{"formula": "a-HfO2/a-In2O3 stack", "case": "O atom (bonded to 1 O at 1.42 Å and 2 In at 2.20 to 2.22 Å; 3.6 Å from the defect's centre; 3.1 Å into the amorphous In2O3 from the interface) at an In vacancy with added 3 H (charge +6; 3.0 Å into the amorphous In2O3 from the interface) in a stack", "xc": "HSE06 ΔSCF", "remark": "atoms' shifts narrowly missed their lab check; one small model of the interface; includes a wider rearrangement of the stack; an unsure alignment", "EB(O 1s, with defect) − EB(O 1s, same atom without defect) [eV]": 3.69}
{"formula": "amorphous In-Ga-Zn-O (In:Ga:Zn = 2:3:1)", "case": "Ga atom (bonded to 5 O; 3.95 Å from the defect) at an O vacancy (charge +2; the missing O was bonded to 1 In, 1 Ga and 1 Zn; nearest metals Zn at 2.3 Å, In at 2.4 Å, Ga at 2.6 Å, In at 3.0 Å and In at 3.2 Å)", "xc": "LAK on r2SCAN geometries", "remark": "such values missed their lab check; a learned potential made the glass; includes a lasting rearrangement of the glass", "NQCC C_Q for Ga-71 [MHz]": -26.5}
{"formula": "initially bare tetragonal SrTiO3(001), TiO2-ended, after replacing 14.9 O per nm² by S", "case": "reaction O(surface) + 1/2 S2(g) → S(surface) + 1/2 O2(g), surface unit cell of 1.21 nm²", "xc": "HSE06//r2SCAN+rVV10", "remark": "not checked against measurements; a rebuilt layer, which a real surface needn't reach", "mean differential reaction energy over the range from zero to this coverage [eV]": 1.78}
{"formula": "Hf(NH2)Br3(ads) → HfBr3(ads) + NH2(ads) on mixed-terminated (Hf/N) HfN(100)", "xc": "RPBE//rev-vdW-DF2", "forward activation barrier from the adsorbed reactant [eV]": 1.51}
{"formula": "fivefold-coordinated site on CrF3(01-12)", "case": "reaction Cr* + F* + HCl(g) → CrCl* + HF(g) at a top Cr atom (originally bonded to 5 F), surface unit cell of 1.27 nm²", "xc": "r2SCAN+rVV10", "remark": "not checked against measurements; a state may be metastable", "energy change on ligand uptake [eV]": -0.17}
{"formula": "low-cristobalite SiO2(101) (single-silanol coverage: 4.9 nm⁻²)", "case": "loss peak (mostly the O-H stretch of OH bonded to Hf; the higher in wavenumber of 2 such) in the infrared difference spectrum (after less before, reacting groups only, field normal to the surface, 20 cm-1 line width) of the step Hf-O-H* + Hf(NMe2)4 → Hf-O-Hf(NMe2)3* + HNMe2 (earlier: HfCl4 binds at O-H and loses Cl as HCl, then H2O replaces the grafted group's Cl with OH, releasing HCl (three times)), 1.6 nm² supercell", "xc": "r2SCAN+rVV10", "remark": "such values missed their lab check in r2SCAN+rVV10; the product may have lower forms", "harmonic normal-mode frequency [cm^-1]": 3928}
{"formula": "iodine adatom on Si-terminated NbSi2(10-12) bearing 13.7 preadsorbed Si atoms per square nanometre", "case": "1.53 nm² surface supercell", "xc": "RPBE//rev-vdW-DF2", "remark": "the same calculation in rev-vdW-DF2 missed its lab check on clean surfaces; the surface itself rearranges; the layer has a lower arrangement that the search missed", "energy of adsorption (negative = exothermic) [eV]": -2.24, "adsorption energy penalty vs. the clean surface (positive = weaker binding) [eV]": 0.01}
{"formula": "amorphous ternary oxide containing indium and zinc in a mole ratio of 1 to 5", "case": "Zn atom (bonded to 3 O and 1 H; to 3 O without the defect; 1.72 Å from the defect) at two interstitial H from a split H2 (charge 0; as one H on metal and a hydroxyl; the metals nearest to either H are Zn at 1.7 Å, Zn at 1.7 Å, Zn at 2.3 Å, Zn at 2.4 Å and Zn at 2.6 Å)", "xc": "HSE06 on r2SCAN geometries", "remark": "such values missed their lab check; a learned potential made the glass", "⁶⁷Zn NQCC (C_Q) [MHz]": 21.3}
{"formula": "H-passivated Ge(100)-(2×1), each dimer atom bonded to one H", "case": "reaction Ge-H* + Si2Cl6 → Ge-Si(SiCl3)Cl2* + HCl (ligand exchange on a hydrogen-ended surface; SiCl3 = trichlorosilyl), surface cell area 1.28 nm²", "xc": "r2SCAN+rVV10", "remark": "not checked against measurements", "E_ads before reaction (negative = bound) [eV]": -0.50, "E(separated products) − E(separated reactants) [eV]": 0.19, "energy of the separated products relative to the separated reactants, at the best site found [eV]": 0.13, "energy change from separated reactants to products still adsorbed on the surface [eV]": 0.10, "desorption energy of the volatile product [eV]": 0.09}
{"formula": "4H-silicon carbide", "case": "Os_Si center, 4H polytype, charge -1, spin 1/2, on the hexagonal site of Si, about Cs symmetry, nucleus: Os with 4 C at 2.00 to 2.06 Å, part of the defect and with the most spin", "xc": "DD-PBE0 on HSE06 geometries", "remark": "transition-metal guests' couplings missed their lab check; much of the isotropic part may be the PAW potential's error; the PAW potential made test molecules' isotropic parts too large; the orbital term is left out, and may be large; the isotropic part lacks core polarization", "A_iso(¹⁸⁹Os) [MHz]": -68.7}
{"formula": "ZrSi2 (zirconium disilicide)", "sg": "#63", "case": "Ir_Si center, lowest-energy inequivalent site, rich limits bounded by the elemental phases or spontaneous vacancy formation, competing compounds not considered", "xc": "optB86b-vdW on r2SCAN geometries", "remark": "not checked against measurements", "Ir impurity formation energy in the Zr-rich limit, referenced to bulk Ir [eV]": -1.13, "Ir impurity formation energy in the Si-rich limit, referenced to bulk Ir [eV]": -0.12}
{"formula": "amorphous In-Ga-Zn-O (In:Ga:Zn = 3:1:2)", "case": "O atom (bonded to 3 In and 1 Zn; 3.37 Å from the defect) at an O vacancy (charge 0; the missing O was bonded to 1 In and 2 Zn; nearest metals Zn at 1.7 Å, Zn at 1.8 Å, In at 1.8 Å, In at 3.2 Å and Ga at 3.5 Å)", "xc": "r2SCAN", "remark": "not checked against measurements; a learned potential made the glass; with the core hole its sign may differ", "initial-state ΔBE(O 1s) vs. the O mean in the defect-free film [eV]": -0.24, "initial-state contribution to the O 1s binding energy shift, referenced to the same atom with no defect present [eV]": -0.08}
{"formula": "Sc- and Cl-doped o-ZrO2 (Pca2₁), Sc on 6.25% of cation sites and Cl on 3.12% of anion sites", "case": "fully relaxed, one Zr30Sc2O62Cl2 SQS, uniform shift-across (SA) switching path through Pbcm, O passing through the cation planes", "xc": "r2SCAN+rVV10", "remark": "this method missed its lab check; real films switch at far lower fields", "Ec,int from the path's maximum slope, forward direction [MV/cm]": 12.1, "intrinsic coercive field for backward switching, from the steepest slope of the energy path [MV/cm]": 11.7}
{"formula": "P21/c Hf0.5Zr0.5O2 with 3.12% of the cations replaced by Mg and 6.25% by Ta", "case": "unstressed, disorder represented by a single Zr15Hf14Ta2MgO64 quasirandom cell", "xc": "r2SCAN", "remark": "not checked against measurements", "shortest cell edge in the pseudocubic setting [Å]": 5.119, "middle pseudocubic lattice parameter [Å]": 5.188, "largest pseudocubic lattice parameter [Å]": 5.305}
{"formula": "clean MgO(100) after replacing O with 2 F at 11.4 nm⁻²", "case": "recoil ejection of O from the surface, momentum imparted along the outward normal to O lying 2.09 Å below the uppermost atom and held to the surface by 4 O-Mg bonds, 1.41 nm² surface cell at 0 K", "xc": "HSE06 on r2SCAN geometries", "remark": "not checked against measurements", "energy cost of removing a neutral oxygen atom with all atomic positions fixed [eV]": 9.29}
{"formula": "amorphous Ga2O3", "case": "Ga atom (neighbours O at 1.85, 1.87, 1.89, 1.97 and 2.12 Å; nearest metal Ga at 3.00 Å; 4.21 Å from the defect) at an O vacancy with one H 2.1 Å away (charge 0; as H on metal; the missing O was bonded to 2 Ga; the metals nearest to the vacant site are Ga at 1.2 Å, Ga at 2.2 Å, Ga at 3.2 Å, Ga at 3.5 Å and Ga at 3.5 Å)", "xc": "HSE06 on r2SCAN geometries", "remark": "not checked against measurements; a learned potential made the glass; this method's Ga and In couplings were 30 to 70% too small in two measured radicals; the isotropic part lacks core polarization; this form is never the stable one in HSE06", "isotropic hyperfine parameter for ⁶⁹Ga [MHz]": 21.4, "principal hyperfine parameter Aii(⁶⁹Ga), smallest by absolute value [MHz]": 20.1, "principal ⁶⁹Ga HFCC (middle in magnitude) [MHz]": 20.6, "⁶⁹Ga HFC tensor principal value of greatest magnitude [MHz]": 23.4}